Calculated properties

r2SCAN gives CaScAl [P6₃/mmc] an unscreened free-electron (Drude) plasma energy of 1.78 eV, a minimum unscreened ħω_p over polarizations of 1.69 eV, a position of the lowest plasmon resonance of 4.25 eV, a photon-energy span of the clear window above the plasmon of 0.00 eV, a localised surface plasmon Q factor (−ε1/ε2) for 633 nm light of 0.22 and a solar absorptivity of the opaque material of 42 %. r2SCAN predicts that WFeRuIr [Pmmm] has an imaginary part of the dielectric constant due to interband transitions at 0.5 eV of 108, an imaginary part of the dielectric constant due to interband transitions at 0.75 eV of 62, an imaginary part of the dielectric constant due to interband transitions at 1 eV of 55, an imaginary part of the dielectric constant due to interband transitions at 1.25 eV of 54, an imaginary part of the dielectric constant due to interband transitions at 1.5 eV of 53 and an imaginary part of the dielectric constant due to interband transitions at 2 eV of 40. r2SCAN predicts that La₃CuO₂S₃ [Pnma] has an energy offset between the first and second valence bands of 0.00 eV. r2SCAN predicts that VWPt14 [P4/mmm] has a V-3d N(EF) per eV per V atom of 1.42, a W-5d N(EF) per eV per W atom of 0.82 and a Pt-5d N(EF) per eV per Pt atom of 0.86. r2SCAN predicts that Y₃Zn₂Al₉ [Immm] has a reflectance at 450 nm of 61 %, a reflectance at 550 nm of 62 %, a reflectance at 633 nm of 61 % and a reflectance at 650 nm of 61 %. r2SCAN gives NaHgPO₄ [Cmcm] an energy offset between the first and second valence bands of 0.00 eV. r2SCAN+rVV10 predicts that C₂₂H₁₄O₃ [Cc] has an enthalpy of formation of -0.04 eV per atom. r2SCAN+rVV10 shifted to the HSE06 gap gives C₆H₁₂N₂O₈S₃Zn [P2₁] a n(589 nm) at 41° from the a axis of 1.73, a refractive index along the b axis at 589 nm of 1.80 and a refractive index (589 nm, 36° from c) of 2.00. r2SCAN shifted to the HSE06 gap + spin-orbit coupling gives Li₃Tl₂Br₅ [C2/m] a direct absorption onset at α = 1 μm⁻¹ of 3.92 eV, a theoretical onset–gap separation (E_onset − E_gap) of 0.35 eV, a direct absorption onset at α = 10 μm⁻¹ of 4.28 eV, an α_direct at λ = 589 nm of 0.00 per μm and an ideal solar cell efficiency for a 0.5 μm thick absorber with direct absorption only of 0.1 %. r2SCAN predicts that LaAu₃Bi [Cmcm] has a real part ε1 of the complex permittivity for 633 nm light of -5.4 and an imaginary relative permittivity (2nk) at 633 nm of 18. r2SCAN gives CuV₂Te₄ [Pm] an enthalpy of formation of -0.43 eV per atom. r2SCAN+U gives Cr₆(P₃O₁₀)(P₂O₇)₂ [P2₁/m] a net magnetization of 0.00 μ_B/atom. r2SCAN gives YTiZn₂ [P4/mmm] a principal component of the electric field gradient at the yttrium site of -5.48 ×10²¹ V/m², a ηQ(Y) of 0.27, a principal component of the electric field gradient at the titanium site of -1.18 ×10²¹ V/m², a ηQ(Ti) of 0.72, an unsigned quadrupole coupling constant (QCC) of Ti of 7.04 MHz and a highest pure quadrupole resonance frequency of titanium of 1.43 MHz. r2SCAN predicts that Ni5Si3 [I4cm] has a worst-axis resistivity scaling figure of merit ρ0 × λ of 50.7 ×10⁻¹⁶ Ω m². r2SCAN predicts that SrB₂S₄ [I4/m] has an unsigned quadrupole coupling constant (QCC) of B of 0.022 MHz, a highest pure quadrupole resonance frequency of boron of 0.011 MHz, a principal component of the electric field gradient at the sulfur site of -11.0 ×10²¹ V/m², a ηQ(S) of 0.65, an unsigned quadrupole coupling constant (QCC) of S of 18.5 MHz and a highest pure quadrupole resonance frequency of sulfur of 9.90 MHz. r2SCAN gives HfCu4Sn [F-43m] an imaginary part of the dielectric constant due to interband transitions at 3 eV of 11 and an imaginary part of the dielectric constant due to interband transitions at 5 eV of 11. r2SCAN predicts that Ca₂Pt₄InGa₃ [P4̄m2] has a theoretical band-gap energy (incl. SOC) of 0.00 eV. r2SCAN+U gives NaCo₂F₅ [Cmcm] an unsigned quadrupole coupling constant (QCC) of Co of 78.8 MHz and a highest pure quadrupole resonance frequency of cobalt of 16.1 MHz. r2SCAN+U gives WO(AsO₄) [C2/c] a magnitude of the W spin magnetic moment with spin-orbit coupling of 0.41 μ_B. r2SCAN gives Zn₃Ga₈ [Pm3̄m] a Zn-3d N(EF) per eV per Zn atom of 0.016, a Ga-4s N(EF) per eV per Ga atom of 0.083 and a Ga-4p N(EF) per eV per Ga atom of 0.29. r2SCAN+rVV10 predicts that Tl₂PmTbS₄ [P2/m] has a S 3p-band center vs. VBM (occupied states) of -2.53 eV. r2SCAN gives Sc₂CoRh [P4/mmm] a distance between the nearest scandium and cobalt atoms of 2.76 Å and a distance between the nearest scandium and rhodium atoms of 2.76 Å. r2SCAN gives Rb3Mg2SnF9 [P-3m1] an average QTAIM atomic volume of Rb of 23.4 Å3, an average QTAIM atomic volume of Mg of 4.6 Å3, an average QTAIM atomic volume of Sn of 17.8 Å3 and an average QTAIM atomic volume of F of 14.9 Å3. r2SCAN gives V₂P₅ [Pnma] a net magnetization of 0.00 μ_B/atom.